r2SCAN+rVV10 predicts that SrLa$_{2}$Bi$_{9}$ (P4/mmm, #123) (remark: metallic, and in good metals electrons carry most of the heat) has a bulk over shear modulus of 3.44, a longitudinal sound speed of 2.75 km/s, a transverse sound speed of 1.26 km/s, a mean sound speed of 1.42 km/s, a Debye temperature of 134 K and a minimum lattice thermal conductivity of 0.30 W/(m K).

r2SCAN+rVV10 gives La$_{5}$As$_{4}$Se (I4/mmm, #139) (remark: metallic, and in good metals electrons carry most of the heat) a bulk over shear modulus of 1.67, a longitudinal sound speed of 4.64 km/s, a transverse sound speed of 2.67 km/s, a mean sound speed of 2.97 km/s, a Debye temperature of 287 K and a minimum lattice thermal conductivity of 0.59 W/(m K).

r²SCAN gives CaTiPt (P4/nmm, #129) (remark: metallic, and in good metals electrons carry most of the heat) a bulk over shear modulus of 2.55, a longitudinal sound speed of 4.07 km/s, a transverse sound speed of 2.06 km/s, a mean sound speed of 2.31 km/s, a Debye temperature of 243 K and a minimum lattice thermal conductivity of 0.57 W/(m K).

r2SCAN+rVV10 gives C14H14F2N2NiO10S2 (P-1) a bulk over shear modulus of 2.52, a longitudinal sound speed of 3.67 km/s, a transverse sound speed of 1.87 km/s, a mean sound speed of 2.10 km/s, a Debye temperature of 294 K and a minimum lattice thermal conductivity of 0.91 W/(m K).

r2SCAN+U predicts that BaCo(PO$_{4}$)F (P2$_{1}$2$_{1}$2$_{1}$, #19) has a bulk over shear modulus of 2.15, a longitudinal sound speed of 5.06 km/s, a transverse sound speed of 2.71 km/s, a mean sound speed of 3.03 km/s, a Debye temperature of 382 K and a minimum lattice thermal conductivity of 1.0 W/(m K).

r²SCAN predicts that natisite-type Na$_{2}$TiGeO$_{5}$ has a bulk over shear modulus of 1.94, a longitudinal sound speed of 6.62 km/s, a transverse sound speed of 3.66 km/s, a mean sound speed of 4.08 km/s, a Debye temperature of 522 K and a minimum lattice thermal conductivity of 1.4 W/(m K).

r²SCAN gives AgCrSnSe$_{3}$ (Cmcm, #63) a bulk over shear modulus of 2.21, a longitudinal sound speed of 3.47 km/s, a transverse sound speed of 1.84 km/s, a mean sound speed of 2.06 km/s, a Debye temperature of 214 K and a minimum lattice thermal conductivity of 0.48 W/(m K).

r2SCAN+rVV10 gives C12H26Cl2N2O4Pd (P-1) a bulk over shear modulus of 1.87, a longitudinal sound speed of 3.84 km/s, a transverse sound speed of 2.15 km/s, a mean sound speed of 2.39 km/s, a Debye temperature of 353 K and a minimum lattice thermal conductivity of 1.1 W/(m K).

r²SCAN predicts that CaAg(SeO3)2 (C2/c) has a bulk over shear modulus of 2.47, a longitudinal sound speed of 4.24 km/s, a transverse sound speed of 2.18 km/s, a mean sound speed of 2.44 km/s, a Debye temperature of 293 K and a minimum lattice thermal conductivity of 0.78 W/(m K).

r2SCAN+rVV10 predicts that BaSrZn (P4/nmm, #129) (remark: metallic, and in good metals electrons carry most of the heat) has a bulk over shear modulus of 1.53, a longitudinal sound speed of 2.83 km/s, a transverse sound speed of 1.67 km/s, a mean sound speed of 1.85 km/s, a Debye temperature of 162 K and a minimum lattice thermal conductivity of 0.30 W/(m K).

r2SCAN+rVV10 predicts that Y$_{4}$PtTe$_{2}$S (P2/m, #10) (remark: metallic, and in good metals electrons carry most of the heat) has a bulk over shear modulus of 1.86, a longitudinal sound speed of 4.24 km/s, a transverse sound speed of 2.37 km/s, a mean sound speed of 2.64 km/s, a Debye temperature of 265 K and a minimum lattice thermal conductivity of 0.57 W/(m K).

r²SCAN predicts that CrFe2Ni (I4/mmm) (remark: metallic, and in good metals electrons carry most of the heat) has a bulk over shear modulus of 1.72, a longitudinal sound speed of 5.94 km/s, a transverse sound speed of 3.40 km/s, a mean sound speed of 3.78 km/s, a Debye temperature of 495 K and a minimum lattice thermal conductivity of 1.4 W/(m K).